Relaxed structures from a DFT study of Zn on Si's site next to interstitial Fe in Si (Fd-3m)

They can include metastable forms and reference structures, such as a clean host or a free molecule. Learned potentials proposed many of the starting structures, and made any amorphous part.

A periodic cell (FeSi255Zn, net moment 4 μB), relaxed in HSE06:
257
Lattice="-10.8781 10.8781 10.8781 10.8781 -10.8781 10.8781 10.8781 10.8781 -10.8781" pbc="T T T"
Si 9.523 9.519 -9.518
Si 10.89 8.167 -8.16
Si 8.161 10.879 -8.158
Si 9.526 6.803 -6.805
Si 6.802 9.518 -6.8
Si 12.205 9.541 -6.766
Si 10.879 5.442 -5.441
Si 16.309 5.437 -5.428
Si 8.161 8.158 -5.44
Si 5.439 10.876 -5.44
Si 10.848 10.879 -5.41
Si 8.154 13.599 -5.439
Si 9.519 4.082 -4.081
Si 14.957 4.073 -4.072
Si 6.8 6.799 -4.082
Si 12.244 6.803 -4.087
Si 4.08 9.517 -4.08
Si 9.498 9.519 -4.06
Si 6.798 12.236 -4.078
Si 5.433 2.727 -2.722
Si 10.88 2.721 -2.722
Si 16.317 2.716 -2.715
Si 2.719 5.435 -2.717
Si 8.158 5.439 -2.72
Si 13.595 5.44 -2.721
Si 5.439 8.156 -2.72
Si 10.878 8.158 -2.722
Si 2.719 10.876 -2.721
Si 8.145 10.876 -2.706
Si 5.437 13.593 -2.719
Si 9.52 1.366 -1.357
Si 14.958 1.357 -1.357
Si 1.366 4.072 -1.354
Si 6.799 4.08 -1.361
Si 12.238 4.081 -1.36
Si 4.08 6.796 -1.36
Si 9.52 6.799 -1.362
Si 1.361 9.517 -1.358
Si 6.791 9.515 -1.352
Si 4.078 12.235 -1.359
Si 9.517 12.236 -1.36
Si 4.03 17.619 -1.45
Si 0.017 -0.004 0.009
Si 10.88 0.002 -0.003
Si 16.319 -0.001 0.001
Si 2.72 2.706 0.008
Si 8.161 2.727 0.005
Si 13.597 2.72 -0.001
Si 0 5.437 -0.001
Si 5.438 5.436 0.001
Si 10.881 5.443 0
Si 2.72 8.156 -0.001
Si 8.158 8.156 0
Si 0.001 10.879 -0.002
Si 5.435 10.875 0.004
Si 2.722 13.597 0
Si 8.158 13.592 0.001
Si 5.445 16.307 -0.007
Si 2.73 19.013 -0.004
Si 6.8 1.358 1.344
Si 1.363 17.672 1.348
Si 14.96 -1.359 1.361
Si 9.522 -1.346 1.371
Si 1.327 1.393 1.385
Si 12.238 1.361 1.36
Si 17.68 1.359 1.36
Si 4.079 4.074 1.36
Si 9.523 4.085 1.357
Si 14.958 4.079 1.358
Si 1.36 6.796 1.358
Si 6.798 6.796 1.358
Si 12.24 6.802 1.358
Si -1.359 9.519 1.358
Si 4.078 9.515 1.36
Si 9.518 9.517 1.359
Si 1.36 12.238 1.361
Si 6.797 12.235 1.361
Si 4.072 14.966 1.366
Zn 3.964 -1.194 1.476
Si 10.879 -2.72 2.719
Si 16.319 -2.719 2.719
Si 8.148 0.004 2.72
Si 13.596 -0.004 2.716
Si -0.03 2.75 2.72
Si 5.431 2.706 2.718
Si 10.875 2.719 2.718
Si 16.317 2.719 2.717
Si 2.72 5.437 2.719
Si 8.155 5.436 2.719
Si 13.596 5.438 2.717
Si 0.001 8.158 2.715
Si 5.439 8.156 2.718
Si 10.877 8.157 2.719
Si 2.723 10.877 2.716
Si 8.159 10.876 2.72
Si -0.001 13.599 2.718
Si 5.439 13.596 2.716
Si -2.718 16.318 2.721
Si 2.715 16.324 2.724
Si 2.628 0.089 2.811
Si 9.526 -4.072 4.093
Si 14.958 -4.076 4.077
Si 6.795 -1.377 4.063
Si 12.237 -1.36 4.081
Si -1.364 1.364 4.083
Si 4.054 1.393 4.111
Si 9.515 1.359 4.078
Si 14.959 1.352 4.071
Si 1.357 4.083 4.082
Si 6.792 4.072 4.073
Si 12.236 4.078 4.076
Si -1.36 6.799 4.074
Si 4.08 6.796 4.078
Si 9.513 6.798 4.076
Si 1.367 9.516 4.071
Si 6.797 9.517 4.077
Si 12.236 9.518 4.079
Si -1.359 12.238 4.076
Si 4.077 12.238 4.079
Si 9.52 12.234 4.081
Si 6.787 14.941 4.1
Si -4.079 14.959 4.078
Si 1.359 14.957 4.079
Si 10.883 -5.443 5.445
Si 16.317 -5.435 5.435
Si 2.72 -2.711 5.427
Si 8.155 -2.713 5.444
Si 13.598 -2.721 5.439
Si 5.429 -0.003 5.422
Si 10.874 -0.002 5.438
Si 8.153 2.717 5.437
Si 13.593 2.705 5.424
Si 0.001 5.444 5.438
Si 5.439 5.437 5.438
Si 10.871 5.435 5.434
Si -2.716 8.162 5.43
Si 2.723 8.158 5.437
Si 8.156 8.158 5.437
Si -5.437 10.881 5.436
Si 0.015 10.881 5.424
Si 5.44 10.879 5.438
Si -2.718 13.6 5.437
Si 2.72 13.599 5.439
Si 8.162 13.589 5.448
Si 2.718 2.75 5.469
Si 9.52 -6.801 6.804
Si 14.959 -6.793 6.794
Si 6.798 -4.08 6.8
Si 12.241 -4.08 6.803
Si 4.079 -1.36 6.793
Si 9.52 -1.362 6.802
Si 1.356 1.363 6.802
Si 6.793 1.351 6.789
Si 12.236 1.356 6.797
Si -1.355 4.076 6.793
Si 4.078 4.099 6.818
Si 9.513 4.077 6.797
Si 14.963 4.055 6.775
Si -4.068 6.795 6.791
Si 1.364 6.799 6.799
Si 6.798 6.798 6.797
Si 12.223 6.806 6.791
Si -1.335 9.514 6.773
Si 4.081 9.519 6.798
Si 9.515 9.516 6.797
Si -4.083 12.245 6.796
Si 1.362 12.238 6.798
Si 6.799 12.232 6.805
Si 13.552 5.373 8.105
Si -5.441 8.159 8.132
Si -2.677 10.888 8.114
Si 10.88 -8.161 8.163
Si 8.158 -5.439 8.16
Si 5.436 -2.719 8.156
Si 10.879 -2.72 8.16
Si 2.719 0 8.155
Si 8.153 -0.002 8.155
Si 0 2.72 8.163
Si 5.439 2.717 8.154
Si 10.868 2.711 8.155
Si -2.712 5.438 8.15
Si 8.157 5.439 8.159
Si 2.721 5.452 8.172
Si 0.009 8.162 8.154
Si 5.441 8.16 8.158
Si 10.873 8.165 8.163
Si -8.159 10.883 8.169
Si 2.722 10.879 8.158
Si 8.162 10.876 8.163
Si 6.801 -6.802 9.519
Si 4.078 -4.08 9.516
Si 9.52 -4.08 9.519
Si 1.36 -1.36 9.515
Si 6.796 -1.362 9.516
Si 4.079 1.359 9.515
Si 9.511 1.354 9.518
Si -4.068 4.078 9.507
Si 1.361 4.081 9.52
Si 6.798 4.076 9.516
Si 12.217 4.064 9.53
Si -1.352 6.795 9.507
Si 4.082 6.807 9.526
Si 9.516 6.798 9.518
Si -9.502 9.501 9.522
Si 1.363 9.52 9.519
Si 6.801 9.517 9.52
Si -4.045 9.563 9.484
Si -6.783 12.236 9.517
Si 8.162 -8.161 10.878
Si 5.439 -5.439 10.876
Si 2.72 -2.719 10.876
Si 8.158 -2.718 10.876
Si 0 -0.003 10.877
Si 5.437 -0.001 10.876
Si 2.722 2.719 10.878
Si 8.154 2.716 10.878
Si 0.005 5.441 10.88
Si 5.441 5.439 10.878
Si 10.867 5.437 10.886
Si -2.692 8.16 10.88
Si 2.721 8.163 10.882
Si 8.161 8.159 10.881
Si -5.421 10.884 10.86
Fe -5.595 8.166 11.032
Si 9.498 -6.779 12.238
Si 6.79 -4.071 12.235
Si 4.077 -1.359 12.235
Si 1.367 1.352 12.235
Si 6.795 1.357 12.237
Si -1.336 4.055 12.231
Si 4.08 4.079 12.237
Si 9.51 4.073 12.238
Si 1.363 6.8 12.24
Si 6.801 6.798 12.238
Si -3.991 6.742 12.286
Si 8.144 -5.426 13.595
Si 5.434 -2.715 13.595
Si 2.722 -0.004 13.599
Si 8.159 0.001 13.595
Si 0.014 2.705 13.602
Si 5.44 2.72 13.597
Si -2.668 5.373 13.642
Si 2.721 5.438 13.598
Si -5.435 8.135 13.588
Si 6.797 -6.797 14.956
Si 4.077 -4.078 14.954
Si 6.797 -1.358 14.954
Si 4.078 1.361 14.957
Si 1.363 4.078 14.959
Si -6.788 6.793 14.954
Si 5.437 -5.437 16.312
Si 2.72 -2.72 16.316
Si 0.001 -0.002 16.321
Si 2.721 2.719 16.32
Si 4.068 -1.346 17.674
Si 1.361 1.359 17.68
Si -1.35 1.351 20.402

A periodic cell (FeSi255Zn, charge -1, net moment 3 μB), relaxed in HSE06:
257
Lattice="-10.8781 10.8781 10.8781 10.8781 -10.8781 10.8781 10.8781 10.8781 -10.8781" pbc="T T T"
Si 9.529 9.518 -9.518
Si 10.899 8.163 -8.164
Si 8.164 10.877 -8.16
Si 9.529 6.806 -6.808
Si 6.802 9.518 -6.8
Si 10.88 5.443 -5.441
Si 16.308 5.436 -5.433
Si 8.162 8.157 -5.441
Si 5.44 10.876 -5.44
Si 10.851 10.875 -5.413
Si 8.154 13.598 -5.439
Si 9.52 4.083 -4.081
Si 14.96 4.074 -4.073
Si 6.801 6.799 -4.082
Si 12.246 6.806 -4.09
Si 4.08 9.517 -4.079
Si 9.499 9.52 -4.06
Si 6.796 12.237 -4.077
Si 5.429 2.725 -2.722
Si 10.881 2.723 -2.721
Si 16.316 2.715 -2.715
Si 2.719 5.435 -2.717
Si 8.157 5.438 -2.719
Si 13.597 5.442 -2.723
Si 5.439 8.156 -2.719
Si 10.879 8.157 -2.724
Si 2.719 10.878 -2.719
Si 8.145 10.877 -2.706
Si 5.438 13.596 -2.719
Si 9.522 1.369 -1.356
Si 14.958 1.356 -1.356
Si 1.368 4.069 -1.353
Si 6.799 4.076 -1.361
Si 12.24 4.083 -1.361
Si 4.08 6.795 -1.359
Si 9.521 6.799 -1.362
Si 1.363 9.517 -1.356
Si 6.79 9.516 -1.351
Si 4.077 12.238 -1.358
Si 9.516 12.237 -1.358
Si 4.037 17.639 -1.398
Si 1.373 20.371 -1.358
Si 0.02 -0.005 0.004
Si 10.877 0.001 0.001
Si 16.319 -0.002 0.001
Si 2.724 2.699 0.004
Si 8.161 2.725 0.009
Si 13.597 2.72 -0.001
Si 0.001 5.435 -0.001
Si 5.437 5.433 0.001
Si 10.882 5.443 0.001
Si 2.721 8.156 0.001
Si 8.158 8.156 0
Si -0.001 10.878 -0.001
Si 5.434 10.878 0.005
Si 2.718 13.598 0.001
Si 8.158 13.596 0
Si -0.006 16.315 0.009
Si 5.434 16.298 0.005
Si 6.797 1.346 1.334
Si 1.373 17.678 1.334
Si 14.959 -1.359 1.361
Si 9.516 -1.349 1.37
Si 1.333 1.386 1.386
Si 12.237 1.361 1.359
Si 17.681 1.359 1.36
Si 4.079 4.069 1.36
Si 9.523 4.086 1.357
Si 14.958 4.08 1.359
Si 1.36 6.795 1.36
Si 6.797 6.795 1.358
Si 12.241 6.802 1.359
Si -1.361 9.517 1.359
Si 4.078 9.517 1.361
Si 9.517 9.517 1.359
Si 1.358 12.238 1.36
Si 6.797 12.238 1.361
Si 4.068 14.959 1.37
Zn 3.961 -1.241 1.478
Si 10.877 -2.719 2.721
Si 16.319 -2.719 2.718
Si 8.145 0.001 2.721
Si 13.596 -0.003 2.717
Si -0.027 2.746 2.717
Si 5.435 2.699 2.715
Si 10.874 2.719 2.719
Si 16.318 2.718 2.717
Si 2.72 5.433 2.719
Si 8.155 5.435 2.72
Si 13.597 5.439 2.719
Si 0.001 8.157 2.717
Si 5.437 8.156 2.718
Si 10.877 8.158 2.719
Si -2.72 10.878 2.719
Si 2.721 10.879 2.717
Si 8.158 10.878 2.719
Si 0 13.601 2.719
Si 5.438 13.598 2.721
Si -2.716 16.32 2.72
Si 2.718 16.33 2.721
Si 2.642 0.077 2.796
Si 9.522 -4.076 4.089
Si 14.958 -4.076 4.076
Si 6.797 -1.386 4.065
Si 12.237 -1.36 4.081
Si 1.333 -1.334 4.106
Si -1.362 1.363 4.083
Si 4.053 1.386 4.106
Si 9.513 1.356 4.076
Si 14.959 1.353 4.073
Si 1.356 4.081 4.083
Si 6.791 4.069 4.071
Si 12.236 4.077 4.077
Si -1.362 6.801 4.078
Si 4.079 6.795 4.078
Si 9.514 6.797 4.076
Si -4.081 9.52 4.08
Si 1.366 9.517 4.073
Si 6.795 9.517 4.076
Si 12.236 9.518 4.08
Si -1.359 12.239 4.077
Si 4.079 12.238 4.081
Si -4.078 14.962 4.076
Si 1.363 14.962 4.076
Si 6.795 14.953 4.089
Si 10.881 -5.44 5.443
Si 16.316 -5.435 5.434
Si 2.724 -2.716 5.418
Si 8.161 -2.71 5.445
Si 13.597 -2.72 5.44
Si 5.435 -0.005 5.418
Si 10.874 -0.001 5.439
Si 8.154 2.717 5.437
Si 13.596 2.708 5.428
Si -0.001 5.443 5.439
Si 5.44 5.435 5.438
Si 10.874 5.438 5.436
Si -2.72 8.159 5.438
Si 2.721 8.157 5.438
Si 8.154 8.159 5.435
Si -5.44 10.879 5.44
Si 0.011 10.879 5.427
Si 5.439 10.878 5.44
Si -2.719 13.601 5.436
Si 2.72 13.601 5.439
Si 8.159 13.594 5.443
Si 2.722 2.746 5.466
Si 9.52 -6.801 6.802
Si 14.96 -6.792 6.793
Si 6.799 -4.08 6.796
Si 12.241 -4.081 6.803
Si 4.079 -1.36 6.788
Si 9.523 -1.363 6.805
Si 1.356 1.363 6.8
Si 6.791 1.351 6.788
Si 12.236 1.357 6.797
Si -1.359 4.078 6.798
Si 4.077 4.098 6.818
Si 9.514 4.077 6.797
Si 14.958 4.061 6.781
Si -4.078 6.797 6.801
Si 1.36 6.801 6.801
Si 6.798 6.797 6.796
Si 12.228 6.802 6.795
Si -1.342 9.517 6.781
Si 4.08 9.517 6.799
Si 9.511 9.515 6.794
Si -4.083 12.247 6.795
Si 1.362 12.239 6.797
Si 6.8 12.235 6.803
Si 13.58 5.403 8.123
Si -5.445 8.164 8.14
Si -2.684 10.895 8.123
Si 10.88 -8.161 8.162
Si 8.157 -5.438 8.158
Si 5.437 -2.718 8.153
Si 10.882 -2.719 8.163
Si 2.72 -0.001 8.153
Si 8.155 0 8.155
Si -0.001 2.72 8.162
Si 5.44 2.718 8.155
Si 10.874 2.716 8.157
Si -2.718 5.437 8.157
Si 8.159 5.44 8.159
Si 2.72 5.452 8.172
Si 0.001 8.159 8.159
Si 5.441 8.159 8.159
Si 10.872 8.168 8.156
Si -8.16 10.879 8.172
Si 2.719 10.878 8.159
Si 8.162 10.878 8.161
Si 9.529 -9.527 9.526
Si 6.801 -6.802 9.519
Si 4.08 -4.079 9.515
Si 9.521 -4.082 9.519
Si 1.36 -1.36 9.514
Si 6.797 -1.361 9.515
Si 4.079 1.358 9.514
Si 9.514 1.357 9.517
Si -4.078 4.081 9.516
Si 1.36 4.081 9.52
Si 6.798 4.076 9.516
Si 12.228 4.075 9.522
Si -1.362 6.797 9.516
Si 4.081 6.807 9.527
Si 9.521 6.798 9.518
Si 1.359 9.52 9.52
Si 6.802 9.517 9.519
Si -4.042 9.561 9.481
Si -6.774 12.224 9.52
Si 8.162 -8.16 10.877
Si 5.439 -5.439 10.876
Si 2.721 -2.719 10.876
Si 8.158 -2.72 10.876
Si 0.001 -0.003 10.877
Si 5.437 -0.002 10.876
Si 2.721 2.718 10.877
Si 8.154 2.715 10.879
Si 0.001 5.439 10.879
Si 5.441 5.439 10.878
Si -8.143 8.161 10.881
Fe -5.499 8.217 10.939
Si -2.701 8.163 10.883
Si 2.719 8.163 10.883
Si 8.164 8.16 10.88
Si -5.442 10.863 10.881
Si 9.499 -6.78 12.24
Si 6.79 -4.071 12.236
Si 4.078 -1.359 12.236
Si 1.366 1.353 12.236
Si 6.795 1.356 12.237
Si -1.342 4.061 12.236
Si 4.08 4.08 12.237
Si 9.511 4.074 12.235
Si 1.359 6.8 12.24
Si 6.802 6.8 12.236
Si -4.041 6.76 12.28
Si 8.145 -5.426 13.596
Si 5.434 -2.715 13.598
Si 2.721 -0.002 13.599
Si 0.011 2.708 13.599
Si 5.439 2.72 13.597
Si -2.684 5.403 13.616
Si 2.719 5.439 13.597
Si -5.443 8.161 13.581
Si -6.774 6.8 14.944
Si 6.796 -6.797 14.957
Si 4.077 -4.078 14.958
Si -1.359 1.357 14.959
Si 4.079 1.361 14.958
Si 1.362 4.077 14.959
Si 5.438 -5.439 16.316
Si 2.718 -2.719 16.318
Si 0 -0.001 16.32
Si 2.72 2.719 16.32
Si 4.068 -1.349 17.679
Si 1.363 1.356 17.682

A periodic cell (FeSi255Zn, net moment 4 μB), relaxed in DD-r2SCAN (8.5% exact exchange):
257
Lattice="-10.8755 10.8755 10.8755 10.8755 -10.8755 10.8755 10.8755 10.8755 -10.8755" pbc="T T T"
Si 9.521 9.517 -9.515
Si 10.886 8.164 -8.156
Si 8.159 10.877 -8.156
Si 9.522 6.802 -6.802
Si 6.799 9.517 -6.797
Si 12.207 9.538 -6.77
Si 10.875 5.441 -5.438
Si 16.304 5.437 -5.427
Si 8.158 8.157 -5.438
Si 5.438 10.874 -5.437
Si 10.849 10.876 -5.412
Si 8.152 13.596 -5.437
Si 9.516 4.081 -4.078
Si 14.952 4.074 -4.071
Si 6.798 6.798 -4.08
Si 12.239 6.802 -4.084
Si 4.078 9.516 -4.078
Si 9.499 9.518 -4.061
Si 6.796 12.235 -4.076
Si 5.432 2.726 -2.72
Si 10.875 2.72 -2.72
Si 16.313 2.717 -2.714
Si 2.718 5.435 -2.716
Si 8.155 5.439 -2.718
Si 13.591 5.439 -2.719
Si 5.437 8.155 -2.718
Si 10.875 8.157 -2.721
Si 2.718 10.875 -2.719
Si 8.144 10.875 -2.707
Si 5.436 13.591 -2.717
Si 9.515 1.364 -1.356
Si 14.954 1.358 -1.356
Si 1.364 4.072 -1.353
Si 6.797 4.079 -1.359
Si 12.233 4.08 -1.359
Si 4.078 6.795 -1.359
Si 9.517 6.798 -1.361
Si 1.359 9.516 -1.358
Si 6.789 9.514 -1.352
Si 4.077 12.233 -1.358
Si 9.514 12.235 -1.359
Si 4.039 17.628 -1.442
Si 0.016 -0.003 0.01
Si 10.877 0.004 -0.001
Si 16.314 0 0.002
Si 2.719 2.707 0.007
Si 8.157 2.726 0.006
Si 13.594 2.72 0
Si -0.001 5.437 0
Si 5.436 5.435 0.002
Si 10.877 5.442 0.001
Si 2.719 8.155 0
Si 8.156 8.155 0.001
Si 0 10.877 -0.001
Si 5.433 10.874 0.004
Si 2.721 13.594 0.002
Si 8.155 13.592 0.002
Si -0.011 16.313 0.009
Si 6.796 1.356 1.345
Si 1.365 17.67 1.35
Si 14.955 -1.357 1.362
Si 9.519 -1.344 1.371
Si 1.333 1.387 1.384
Si 12.235 1.362 1.361
Si 17.675 1.36 1.36
Si 4.077 4.074 1.36
Si 9.519 4.084 1.358
Si 14.954 4.079 1.359
Si 1.36 6.795 1.359
Si 6.796 6.795 1.359
Si 12.236 6.801 1.359
Si -1.359 9.517 1.359
Si 4.077 9.514 1.361
Si 9.515 9.516 1.359
Si 1.359 12.236 1.362
Si 6.795 12.233 1.361
Si 4.071 14.964 1.366
Zn 3.978 -1.206 1.459
Si 10.876 -2.718 2.719
Si 16.314 -2.717 2.719
Si 8.146 0.006 2.72
Si 13.592 -0.002 2.718
Si -0.026 2.745 2.72
Si 5.43 2.707 2.718
Si 10.871 2.72 2.718
Si 16.313 2.719 2.717
Si 2.719 5.436 2.719
Si 8.153 5.435 2.72
Si 13.593 5.438 2.718
Si 0.001 8.157 2.716
Si 5.438 8.155 2.719
Si 10.874 8.156 2.719
Si -2.719 10.877 2.717
Si 2.72 10.875 2.717
Si 8.156 10.875 2.72
Si -0.002 13.596 2.719
Si 5.436 13.594 2.716
Si -2.719 16.314 2.722
Si 2.712 16.319 2.725
Si 2.644 0.071 2.793
Si 9.52 -4.07 4.091
Si 14.954 -4.075 4.077
Si 6.787 -1.375 4.057
Si 12.234 -1.359 4.081
Si -1.363 1.364 4.082
Si 4.053 1.387 4.104
Si 9.512 1.36 4.078
Si 14.955 1.354 4.073
Si 1.356 4.083 4.081
Si 6.79 4.072 4.073
Si 12.233 4.078 4.076
Si -1.36 6.798 4.074
Si 4.079 6.795 4.078
Si 9.512 6.798 4.077
Si 1.365 9.514 4.073
Si 6.796 9.516 4.078
Si -1.36 12.236 4.077
Si 4.075 12.236 4.078
Si 9.516 12.232 4.08
Si 6.783 14.94 4.098
Si -4.079 14.955 4.08
Si 1.357 14.953 4.08
Si 10.878 -5.44 5.443
Si 16.312 -5.434 5.436
Si 2.718 -2.711 5.427
Si 8.149 -2.712 5.439
Si 13.594 -2.719 5.439
Si 5.427 -0.003 5.421
Si 10.871 0 5.437
Si 8.151 2.718 5.436
Si 13.59 2.708 5.427
Si 0.001 5.444 5.437
Si 5.438 5.437 5.438
Si 10.87 5.435 5.435
Si -2.715 8.161 5.43
Si 2.722 8.157 5.436
Si 8.155 8.158 5.438
Si -5.437 10.879 5.436
Si 0.011 10.879 5.426
Si 5.438 10.877 5.437
Si -2.718 13.596 5.438
Si 2.718 13.596 5.439
Si 8.159 13.587 5.447
Si 2.718 2.745 5.463
Si 9.516 -6.798 6.802
Si 14.955 -6.791 6.794
Si 6.795 -4.077 6.799
Si 12.236 -4.078 6.801
Si 4.077 -1.359 6.792
Si 9.515 -1.36 6.799
Si 1.355 1.364 6.8
Si 6.79 1.351 6.788
Si 12.233 1.357 6.797
Si -1.355 4.076 6.792
Si 4.077 4.095 6.814
Si 9.51 4.078 6.797
Si 14.959 4.06 6.779
Si -4.068 6.795 6.789
Si 1.363 6.799 6.798
Si 6.796 6.797 6.796
Si 12.222 6.805 6.793
Si -1.34 9.514 6.778
Si 4.079 9.517 6.797
Si 9.514 9.515 6.798
Si -4.082 12.24 6.798
Si 1.36 12.236 6.797
Si 6.797 12.23 6.804
Si -2.711 5.438 8.149
Si 13.552 5.38 8.115
Si -5.441 8.159 8.128
Si -2.687 10.88 8.124
Si 10.876 -8.158 8.162
Si 8.155 -5.436 8.158
Si 5.433 -2.718 8.155
Si 10.875 -2.718 8.158
Si 2.718 0.001 8.154
Si 8.151 -0.001 8.154
Si -0.001 2.72 8.161
Si 5.437 2.717 8.153
Si 10.866 2.712 8.154
Si 2.72 5.45 8.169
Si 8.155 5.439 8.158
Si 0.008 8.161 8.153
Si 5.439 8.159 8.157
Si 10.874 8.164 8.164
Si -8.157 10.881 8.167
Si 2.72 10.877 8.157
Si 8.159 10.874 8.162
Si 9.525 -9.524 9.522
Si 6.798 -6.799 9.517
Si 4.077 -4.079 9.515
Si 9.517 -4.078 9.517
Si 1.359 -1.359 9.513
Si 6.794 -1.36 9.515
Si 4.077 1.36 9.514
Si 9.509 1.355 9.516
Si -4.069 4.081 9.507
Si 1.36 4.08 9.518
Si 6.796 4.076 9.515
Si 12.215 4.064 9.53
Si -1.352 6.795 9.505
Si 4.08 6.805 9.523
Si 9.514 6.798 9.518
Si -9.495 9.5 9.525
Si 1.362 9.519 9.518
Si 6.798 9.515 9.519
Si -4.058 9.55 9.496
Si -6.783 12.232 9.517
Si 8.16 -8.158 10.876
Si 5.437 -5.437 10.874
Si 2.718 -2.717 10.874
Si 8.156 -2.717 10.874
Si -0.001 -0.001 10.875
Si 5.436 0 10.874
Si 2.72 2.719 10.876
Si 8.152 2.717 10.876
Si -5.433 5.433 10.871
Si 0.003 5.441 10.878
Si 5.439 5.438 10.876
Si -8.138 8.138 10.882
Si -2.69 8.159 10.878
Si 2.72 8.162 10.88
Si 8.158 8.158 10.88
Si -5.429 10.877 10.866
Fe -5.588 8.144 11.026
Si 9.499 -6.78 12.236
Si 6.79 -4.07 12.233
Si 4.076 -1.357 12.233
Si 1.364 1.354 12.233
Si 6.793 1.358 12.235
Si -1.341 4.059 12.23
Si 4.078 4.079 12.235
Si 9.508 4.074 12.237
Si 1.361 6.8 12.237
Si 6.798 6.797 12.236
Si -3.996 6.752 12.274
Si 8.144 -5.426 13.593
Si 5.433 -2.714 13.593
Si 2.72 -0.002 13.596
Si 0.011 2.708 13.599
Si 5.437 2.72 13.595
Si -2.677 5.38 13.637
Si 2.72 5.438 13.596
Si -5.445 8.138 13.575
Si -6.788 6.794 14.948
Si 6.795 -6.795 14.953
Si 4.076 -4.076 14.952
Si 1.357 -1.359 14.955
Si 6.795 -1.357 14.951
Si 4.076 1.362 14.954
Si 1.361 4.078 14.956
Si 5.436 -5.435 16.309
Si 2.718 -2.718 16.313
Si 0 0 16.317
Si 2.719 2.719 16.317
Si 4.067 -1.344 17.669
Si 1.359 1.359 17.677
